Calculated properties

Task: estimate the PBEsol ΔSCF on r2SCAN+rVV10 geometries result for a surface Al atom (bonded to F and 3 N; 1.7 Å below the adsorbate-free surface's top heavy atom) beside reacted AlMe2Cl (split into C2H6Al (on Al and F) and Cl (on Al)) on AlN(0001), with three F for every four top Al atoms (coverage 1.00 per nm²) (remark: its lab check passed, but had no case like this; the slab has an unscreened polarization field; the slab's own field lowers the top's lines by roughly 0.55 eV against the substrate's; other products may be lower).
Answer: ΔEB(Al 2p3/2) relative to the substrate line -0.33 eV

Task: estimate the PBEsol ΔSCF on r2SCAN+rVV10 geometries result for an Al atom (bonded to 2 C and Cl, and to O of the surface) of intact adsorbed AlMe2Cl on SiO₂(101) (α-cristobalite, 4.9 Si–CH₃ nm⁻²) (coverage 0.61 per nm²) (remark: not checked against measurements).
Answer: Al 2p3/2 core-level shift (CLS) referenced to Al coordinated by 2 C and Cl in the free AlMe2Cl molecule -2.07 eV

Task: estimate the HSE06 ΔSCF on r2SCAN+rVV10 geometries result for an Al atom (bonded to Cl, and to O of the surface) of intact adsorbed AlCl on hydroxyl-terminated α-Al₂O₃(0001) at a bridging OH coverage of 15.3 nm⁻² (coverage 0.73 per nm²) (remark: not checked against measurements; partly dissociated, with a bond stretched by over 18%).
Answer: core-level Al 2p3/2 binding-energy shift (relative to Al bonded to Cl in gaseous aluminium monochloride) -4.39 eV

Q: What does RPBE ΔSCF on r2SCAN+rVV10 geometries give for a surface Al atom (bonded to 6 Ru and 4 Al, and to C of the adsorbate; level with the adsorbate-free surface's top heavy atom) beside intact adsorbed CH3 on bare RuAl(110) (coverage 1.00 per nm²) (remark: its lab check passed, but had no case like this)?
A: The ΔEB(Al 2p3/2) relative to the substrate line is 0.49 eV.

Q: What does r2SCAN ΔSCF on r2SCAN+rVV10 geometries give for a surface Al atom (bonded to 6 Ni and 2 Al, and to N of the adsorbate; 0.2 Å above the adsorbate-free surface's top heavy atom) beside intact adsorbed pyridine on bare NiAl(110) (coverage 1.08 per nm²) (remark: its lab check passed, but had no case like this)?
A: The ΔEB(Al 2p3/2) relative to the substrate line is 0.31 eV, the initial-state component of the Al 2p3/2 binding energy shift with respect to the substrate line is 0.42 eV and the final-state contribution to the Al 2p3/2 core-level shift relative to the substrate peak is -0.11 eV.

Task: estimate the r2SCAN ΔSCF on r2SCAN+rVV10 geometries result for an Al atom (bonded to 2 C, and to O and Ru of the surface) of intact adsorbed AlHMe2 on Ru(0001), with a quarter layer of O in hcp hollows (2×2) (coverage 0.99 per nm²) (remark: not checked against measurements; partly dissociated, with a bond stretched by over 18%; at best metastable, as a reacted form is lower).
Answer: core-level Al 2p3/2 binding-energy shift (relative to Al bonded to H and 2 C in gaseous AlHMe2, after adding the adsorbate-free surface's work function) -1.98 eV, initial-state part of the Al 2p3/2 shift (relative to Al bonded to H and 2 C in gaseous AlHMe2, after adding the adsorbate-free surface's work function) 0.57 eV and final-state (screening) part of the Al 2p3/2 shift (relative to Al bonded to H and 2 C in gaseous AlHMe2, after adding the adsorbate-free surface's work function) -2.55 eV

Q: What does HSE06 ΔSCF on r2SCAN+rVV10 geometries give for an Al atom (in C2H6Al; bonded to 2 C, and to 2 Si of the surface) of reacted AlMe3 (split into C2H6Al (on Si) and CH3 (on Si)) on unpassivated silicon (100) in the p(2×2) tilted-dimer structure (coverage 0.85 per nm²) (remark: not checked against measurements; other products may be lower)?
A: The Al 2p3/2 BE shift from Al bound to 3 C in gas-phase TMA is -2.07 eV.